Simulation summary

1. amorphous indium gallium oxide with an atomic In:Ga ratio of 2:1, O atom (bonded to 2 In and 1 Ga; 3.04 Å from the defect) at an O vacancy holding one H (charge -1; as H on metal; the missing O was bonded to 2 In and 2 Ga; nearest metals In at 1.9 Å, Ga at 1.9 Å, Ga at 2.1 Å, In at 2.6 Å and Ga at 3.5 Å): r²SCAN (remark: not checked against measurements; a learned potential made the glass; metals trap two of the electrons, and in HSE06 such forms are almost never as stable as charge +1; without the cell's charged background, about 0.2 eV higher per unit of positive charge; with the core hole its sign may differ) initial-state O 1s binding-energy shift (relative to its element's mean in the defect-free film) -0.37 eV, initial-state O 1s binding-energy shift (relative to the same atom without the defect) -0.12 eV
2. HfO2(-111) (monoclinic, clean surface), C atom (bonded to H, C and S; one of 2 alike) of intact adsorbed thiophene, adsorbed at a surface density of 0.76 × 10¹⁴ per cm²: HSE06 ΔSCF on r2SCAN+rVV10 geometries (remark: its lab check passed, but had no case like this) core-level C 1s binding energy (from the vacuum level of the adsorbate-free surface, calibrated to one measured line) 290.47 eV
3. amorphous indium gallium oxide with an atomic In:Ga ratio of 1:1, O atom (bonded to 1 In and 2 Ga; 2.71 Å from the defect) at an O vacancy holding one H (charge -1; as H on metal; the missing O was bonded to 1 In and 2 Ga; nearest metals Ga at 1.6 Å, Ga at 1.6 Å, In at 2.3 Å, In at 3.4 Å and Ga at 3.6 Å): r²SCAN (remark: not checked against measurements; a learned potential made the glass; metals trap two of the electrons, and in HSE06 such forms are almost never as stable as charge +1; without the cell's charged background, about 0.2 eV higher per unit of positive charge; with the core hole its sign may differ) initial-state O 1s binding-energy shift (relative to its element's mean in the defect-free film) -0.01 eV, initial-state O 1s binding-energy shift (relative to the same atom without the defect) 0.04 eV
4. h-boron nitride, pair made of antisite N on the B sublattice and an interstitial H atom, at the measured lattice, charge 0, spin 1/2, about Cs symmetry, nucleus: B with 3 N at 1.44 to 1.45 Å, 3.06 Å from the atom with the most spin, mean of 2 alike: HSE06 (remark: in a test radical the isotropic part was over 25% off the all-electron value) isotropic ¹¹B hyperfine coupling a -0.09 MHz, axial ¹¹B hyperfine coupling b (A∥ = a + 2b) 0.72 MHz
5. one Si atom on free-standing monolayer h-BN with a single B vacancy: transition-state theory on rev-vdW-DF2 on r2SCAN+rVV10 geometries (remark: not checked against measurements; only between two bound sites, not for getting free; leaving the opening costs more; rough, by a factor of ten or more; no tunnelling) log10 of the rate of crossing the barrier through the sheet in s⁻¹ (from where it lands, 25 °C) -22.8, log10 of the rate of crossing the barrier through the sheet in s⁻¹ (from where it lands, 400 °C) -2.9
6. wurtzite-structure AlN containing 8.33 at.% magnesium and 8.33 at.% hafnium relative to total cations, (0001) film with εxx = εyy = +1% in the film plane, one Al40Mg4Hf4N48 SQS supercell, all dipoles reversed together via the layered hexagonal structure: PBEsol (remark: not checked against measurements) switching barrier 223.1 meV per formula unit, energy of the reversed state relative to the start, with the dopants left in place 3.2 meV per formula unit, spontaneous polarization (half the charge switched along c) 117.2 μC/cm²
7. cation-codoped polar orthorhombic ZrO2 containing Y (9.38% of cation sites) and V (9.38% of cation sites), cell relaxed to zero stress, single Zr26Y3V3O64 SQS, all units switched together via the tetragonal structure: r²SCAN (remark: not checked against measurements; the polar phase is strongly distorted) switching barrier 21.0 meV per formula unit, energy of the reversed state relative to the start, with the dopants left in place 9.8 meV per formula unit, spontaneous polarization (half the charge switched along c) 33.8 μC/cm²
8. hafnon (hafnium silicate), pair made of B at the Si position and F at the O position, charge 0, atom: B with 3 O at 1.39 to 1.40 Å, part of the defect: HSE06 ΔSCF on r2SCAN geometries (remark: such values missed their lab check, which had only other elements) core-level B 1s binding-energy shift (relative to B on Si's site at charge -1) 0.49 eV